Calculated properties

Calculations on Rh6InAg24GdF48 (P-1, No. 2) with DFT (r2SCAN) yield a bulk modulus of 62 GPa.

With r2SCAN+rVV10, we obtain for Sc2TeI4 (Im-3m, No. 229) a bulk modulus of 20 GPa.

Calculations on CuRb2As (Cmcm, No. 63) with r2SCAN+rVV10 yield a bulk modulus of 22 GPa.

With DFT (r2SCAN), we obtain for W6BaN9 (P-62m, No. 189) a bulk modulus of 182 GPa.

Calculations on Mg3SiO (C2/c) with r2SCAN+rVV10 yield a bulk modulus of 58 GPa.

With DFT (r2SCAN), we obtain for Au3AgPd2 (Amm2, No. 38) a bulk modulus of 154 GPa.

Calculations on Na4CaMgPd4 (Cmmm) with DFT (r2SCAN) yield a bulk modulus of 23 GPa.

Calculations on RhFe6NiSr8O24 (P4/mmm, No. 123) with DFT (r2SCAN) yield a bulk modulus of 158 GPa.

Calculations on Y5Cu2O6H2Se2S2 (R-3m, No. 166) with r2SCAN+D4 yield a bulk modulus of 78 GPa.

With DFT (r2SCAN), we obtain for RhAlF6 (Imma, No. 74) a bulk modulus of 60 GPa.

Calculations on LaMgAlSiN4 (P31) with DFT (r2SCAN) yield a bulk modulus of 163 GPa.

With r2SCAN+rVV10, we obtain for CdGa4Sb4Se (R3m) a bulk modulus of 55 GPa.

With DFT (r2SCAN), we obtain for MoYCaLiO6 (Pc, No. 7) a bulk modulus of 115 GPa.

Calculations on Cu2Ge2Te3 (R-3m, No. 166) with DFT (r2SCAN) yield a bulk modulus of 58 GPa.

With DFT (r2SCAN), we obtain for TaNdSr2O6 (P2_1/c, No. 14) a bulk modulus of 141 GPa.

With r2SCAN+rVV10, we obtain for TlCO3 (R-3, No. 148) a bulk modulus of 56 GPa.

Calculations on MnGeTe2 (R-3m, No. 166) with DFT (r2SCAN) yield a bulk modulus of 52 GPa.

Calculations on Pd5TaTe2 (I4/mmm, No. 139) with DFT (r2SCAN) yield a bulk modulus of 43 GPa.

Calculations on platinum (Pt) with DFT (LDA) yield a bulk modulus of 308 GPa. As measured, it has a bulk modulus of 278.3 GPa (300 K).

Calculations on Nb2Cu2TlRb3O2Te6 (P2_1, No. 4) with DFT (r2SCAN) yield a bulk modulus of 14 GPa.

With DFT (r2SCAN), we obtain for Ga4Tl2O9 (P3c1, No. 158) a bulk modulus of 184 GPa.

Calculations on Pt2FeV3 (P4/mmm, No. 123) with DFT (r2SCAN) yield a bulk modulus of 194 GPa.

With DFT (r2SCAN), we obtain for TaAl3N4 (P6_3/mmc, No. 194) a bulk modulus of 298 GPa.

Calculations on Li3Ga7N8 (Pmc21) with DFT (r2SCAN) yield a bulk modulus of 131 GPa.

Calculations on Ir2LaO6 (P-31m, No. 162) with DFT (r2SCAN) yield a bulk modulus of 151 GPa.

Calculations on NiGeO3 (R-3, No. 148) with r2SCAN+U yield a bulk modulus of 216 GPa.

Calculations on Zr2Mg2NaN (P-3m1, No. 164) with DFT (r2SCAN) yield a bulk modulus of 53 GPa.

Calculations on Al4Ga2MnTa (P4/mmm, No. 123) with DFT (r2SCAN) yield a bulk modulus of 122 GPa.

With r2SCAN+U, we obtain for CrTlO4Cl (P4/n, No. 85) a bulk modulus of 35 GPa.

Calculations on AlPtSi (P4/nmm, No. 129) with DFT (r2SCAN) yield a bulk modulus of 162 GPa.

With r2SCAN+rVV10, we obtain for Ga2InRu (P4_2/mnm, No. 136) a bulk modulus of 113 GPa.

Calculations on SrCa(O2)2 (P2/c) with DFT (r2SCAN) yield a bulk modulus of 89 GPa.